| Formula | Space group | Case | Functional | Result |
|---|---|---|---|---|
| tetragonal Mg2Zr2Mn | I4/mmm, #139 | -3% uniaxial deformation along [110], cell otherwise fixed | GGA-PBEsol | density of states within about 0.2 eV of the Fermi level 0.769 states/eV per atom; energy relative to the unstrained cell 6.269 meV/atom; uniaxial stress, positive in tension -3.387 GPa |
| Ti2MoTe6 | C2/m | - | r2SCAN+rVV10 | density 6.409 g/cm³; mean distance to the nearest neighbour 2.742 Å; lattice constant a 17.59 Å; lattice constant b 3.695 Å; lattice constant c 8.173 Å; β of the conventional cell 110.9 ° |